SOGGA predicts that the neutral Ga vacancy (5-fold site) in Sc3Cu6Ga5 [C2/m] (28-site supercell, all Δμ = 0 relative to the elemental phases) (remark: doubtful: it includes the strain energy of another functional's geometry) has an E_form of 2.21 eV.

OFR2 predicts that Hf5Ti3Ru2 [P1] (remark: doubtful: it includes the strain energy of another functional's geometry) has a ΔEf of -0.26 eV atom⁻¹.

r2SCAN meta-GGA gives Mg2CeSi2 [P4/mmm] a density of states N(E) averaged over approximately EF ± 0.4 eV of 0.816 states/eV per atom, a spin polarization ratio near the Fermi energy of 53.74 % and a largest single-site spin moment (m_max) of 0.820 Bohr magnetons.

SevenNet-0 (machine-learned potential) predicts that KIrF6 [R-3m] has an incompressibility of 17 GPa.

r2SCAN meta-GGA predicts that a (11-20) slab of Mo3Ru2Ni [P-6m2] (d_slab = 5.4 Å) has a density of states N(E) averaged over approximately EF ± 0.2 eV of 1.079 states/eV per atom.

r2SCAN meta-GGA gives a 2D form of Bi2OS2 a conduction band minimum below the vacuum level of 3.21 eV.

r2SCAN+SOC gives Sc6Bi3TeS2 [C2/m] (remark: doubtful: it includes the strain energy of another functional's geometry) a ΔEf of -1.27 eV atom⁻¹.

DFT-LDA gives a (10-10) slab of D019 Ti3Al (d_slab = 19.7 Å) (remark: doubtful: it includes the strain energy of another functional's geometry) a surface energy γ of 2.33 J/m².

PBEsol+DMFT gives the neutral Ga vacancy in Pd4CuGaAs [P4/mmm] (28 atoms/cell) a max. long-lived d moment (PM state) of 0.020 Bohr magnetons and a largest instantaneous d-electron local moment of 0.736 Bohr magnetons.

r2SCAN meta-GGA gives a (11-20) slab of LaPdGaAl [R3m] (d_slab = 4.2 Å) a nearest-neighbor distance averaged over all atoms of 2.702 Å, a slab thickness d between the centres of the outermost atoms of 2.417 Å and a separation of the closest pair of atoms of 2.526 Å.

GAM gives Li4Ca3Si2N6 [C2/m] a theoretical widest band gap in the vicinity of the Fermi level of 2.381 eV and a theoretical E_gap (HOMO-LUMO) of 2.381 eV.

HSE06 hybrid DFT predicts that Ag7AuSn [Imm2] has a ΔEf of -0.03 eV atom⁻¹.

BLYP predicts that a (110) slab of Y2IrNi [Fm-3m] (d_slab = 7.1 Å) (remark: doubtful: it includes the strain energy of another functional's geometry) has a surface energy γ of 1.09 J/m².

HSE03 predicts that a (110) slab of MoGaO4 [I4_1md] (d_slab = 6.9 Å) (remark: doubtful: this k-mesh is coarse for a metal) has an ionization potential of 6.04 eV.

PBEsol+U predicts that ZnTaVO6 [Cm] (remark: doubtful: it includes the strain energy of another functional's geometry) has a formation energy referenced to the C2/m phases of ZnV2O6 and ZnTa2O6 of 5.979 meV per atom.

DFT-LDA gives a (10-10) slab of La3FeAl3Si2 [P-62m] (d_slab = 12.2 Å) (remark: doubtful: it includes the strain energy of another functional's geometry) a surface energy γ of 1.21 J/m².

r2SCAN meta-GGA predicts that Zr2Ag2InSn3 [Fmmm] has a cell volume per atom of 21.2 A^3/atom.

DFT (PBEsol) predicts that Pd substituting for Ru in VMnRuZn [F-43m] (1 in 8) (remark: doubtful) has an a of 5.875 Å, an average distance from the impurity site to the 8 nearest atoms of 2.597 Å and a ΔV/V (per-atom volumes) of 0.282 %.

DFT (PBEsol) gives Fe8Al3 [R-3m] a density of states N(E) averaged over approximately EF ± 0.4 eV of 0.836 states/eV per atom, a spin polarization ratio near the Fermi energy of -17.66 %, a modulus of rigidity (Hill average) of 83.35 GPa, an aggregate Young's modulus Y (VRH) of 215.9 GPa, a C11 of 334.6 GPa and a C12 of 113.8 GPa.

DFT (PBEsol) gives Rb2PdCl3I [Amm2] (remark: doubtful) a reciprocal of the direction-averaged inverse hole effective mass of 1.902 m0.

HSE06 hybrid DFT gives the (110) surface of Fr4HfTe4 [I-42m] (5.5 Å film) (remark: doubtful: it includes the strain energy of another functional's geometry) a surface energy γ of 0.17 J/m².

r2SCAN meta-GGA predicts that Mg5Ag2Zn [Pbam] has a density of states N(E) averaged over approximately EF ± 0.4 eV of 0.278 states/eV per atom.

DFT (PBEsol) predicts that the neutral Al vacancy in Mg2RhAl4Ge2 [C2/m] (36 atoms/cell) has a density of states N(E) averaged over approximately EF ± 0.4 eV of 0.221 states/eV per atom.

HSE06 hybrid DFT gives a (101) slab of PdNi2Al3 [P4/mmm] (d_slab = 5.5 Å) a density of states N(E) averaged over approximately EF ± 0.2 eV of 0.434 states/eV per atom.

HSE06+D3(BJ) gives a 2D form of TiV2Se6 [C2/m] (1L) a WF of 5.83 eV.

r2SCAN meta-GGA predicts that the (100) surface of CaPdBN [P4/nmm] (13.1 Å film) has a conduction band minimum below the vacuum level of 3.18 eV.

HSE06 hybrid DFT predicts that Ac4Ag4O4SeS3 [I4mm] has a ΔEf of -2.15 eV atom⁻¹.

SOGGA gives the (11-20) surface of CaZrP2 [R3m] (5.7 Å film) (remark: doubtful: it includes the strain energy of another functional's geometry) a surface energy γ of 1.40 J/m².

r2SCAN+SOC gives a (100) slab of VRh [Cmmm] (d_slab = 11.5 Å) a surface energy γ of 3.11 J/m².

DFT (PBEsol) predicts that La-site Lu in fergusonite LaNbO4 (1-in-4 replacement) has an average distance from the impurity site to the 8 nearest atoms of 2.349 Å.

DFT (PBEsol) predicts that a (110) slab of Y5Pd4In [P4/mmm] (d_slab = 7.4 Å) has a surface energy γ of 1.15 J/m².

DFT (PBEsol) gives CaRhP [I41md] a cell volume per atom of 18.7 A^3/atom.